Compound; Space group; Case; Theory; Remark; Magnetic moment [μ_B/atom]; lab value
Mn₃Nb₂Sc; P4/mmm; at 8 GPa; HSE06; doubtful: the cells may be in different spin or electronic states, so their differences needn't come from the stated change; 1.1; -
Co₄GdLaLu₂Si₄; Imm2; -; LDA+U; -; 0.6; -
NbRhSb; F4̄3m; -; HSE06; -; 0.3; -
GeMn₂Pd; P4/mmm; -; WC; doubtful: the result may owe much to the strain of another method's geometry; 1.6; -
VSTe; P-6m2; -; rVV10; -; 0.3; -
Fe2TaGe; Fm-3m; -; WC; -; 0.2; -
C₂N₂NiS₂; C2/m; -; optB88-vdW; -; 0.3; -
BCo₂In₂La; P4/mmm; -; r²SCAN; -; 0.3; -
HgMn₃S₃Te; Pmm2; -; HLE17; not the ground state; 1.9; -
CoNi₅; Cmmm; -; HSE06; -; 1.0; -
Co₄Hf₃Zn; R3̄m; -; PBEsol; -; 0.2; -
O; P4₂/mnm; at 1.5 GPa; r2SCAN+SOC; -; 1.0; -
Nd₂P₂PdPt; P6̄m2; on the lattice of La2PtPdP2; mBEEF; -; 1.1; -
In₄Mn; Im3̄m; -; HSE06; -; 0.0; -
Al₂HfMn₃; P4/mmm; -; AM05; -; 1.2; -
AuPtRuV; Pmmm; -; r²SCAN; doubtful; 0.1; -
Ni6FeSb; Cmmm; -; HSE06; -; 0.9; -
Heusler Co₂MnSb; -; -; PBEsol+SOC; -; 1.5; -
Re₄S₅Se₃; P3m1; on the lattice of W4S5Se3; rVV10+SOC; doubtful; 0.0; -
MnMo₂Pt₄V; Cmmm; on the lattice of Ta2MnVPt4; PBEsol; -; 0.3; -
L12-ordered Fe₃Pt; -; -3% biaxial strain in the (111) plane; r²SCAN; -; 2.3; unstrained Fe3Pt (Cu3Au (L1_2) type, ordered, Pm-3m): saturation moment per atom = 2.2 μB (extrapolated to 0 K, magnetization)
Cd₂ClI₅Mn; Cm; -3% uniaxial strain along [100]; rVV10; -; 0.6; -
GeNiRu; P4/nmm; -; r²SCAN; -; 0.6; -
CrNb₃Ru₄; Im3̄m; -; PBEsol; -; 0.5; -
HfMnRu2; P4/mmm; -; optB88-vdW+SOC; -; 0.8; -
Bi₂CeLi₃; P3̄m1; +0.75% biaxial strain in the (10-10) plane; LDA; -; 0.2; -
CrCuTe₄; P2/m; +3% biaxial strain in the (100) plane; MS0; -; 0.5; -
Cu₄InMn; F4̄3m; +1% uniaxial strain along [110]; PBEsol; -; 0.7; -
CuDyP₂; I4̄m2; -; HSE06; -; 1.3; -
AgAuTi; I4mm; -; LDA; -; 0.1; -
Ca₄FeN₂NiPt₂; I4/mmm; +1.6% biaxial strain in the (001) plane, other dimensions held; EV93; -; 0.2; -
Co₄Ga₃Ge; P4/mmm; +1% uniaxial strain along [110]; r²SCAN; -; 0.3; -